Ba2Sc2O5 (space group Ima2), temperature: 300, carriers: electrons, doping: 19 by DFT-r2SCAN => second-best-axis μn at 300 K computed with AMSET 23 cm²/(V s), ratio of POP to total scattering rate for electrons in the pristine crystal at T = 300 K 98 %, polar optical phonon scattering rate of electrons in the pure crystal at 300 K 82.4 per ps, μe (n = 10¹⁹ cm⁻³, 300 K, AMSET) 33 cm²/(V s), electrical conductivity σ calculated with AMSET for 10¹⁹ cm⁻³ electron doping at 300 K 53 S/cm, maximum n-type power factor along the best axis at 300 K (AMSET) 4.1 μW/(cm K²)
NaSrP (space group P-62m), temperature: 300, carriers: electrons, doping: 19 by DFT-r2SCAN => second-best-axis μn at 300 K computed with AMSET 29 cm²/(V s), ratio of POP to total scattering rate for electrons in the pristine crystal at T = 300 K 99 %, polar optical phonon scattering rate of electrons in the pure crystal at 300 K 79.9 per ps, μe (n = 10¹⁹ cm⁻³, 300 K, AMSET) 89 cm²/(V s), electrical conductivity σ calculated with AMSET for 10¹⁹ cm⁻³ electron doping at 300 K 142 S/cm, maximum n-type power factor along the best axis at 300 K (AMSET) 14.2 μW/(cm K²)